We ran a fit to the RPA's screening (on r2SCAN's bands) on B3 AlAs and found that its range-separation parameter μ is 1.17 Å⁻¹.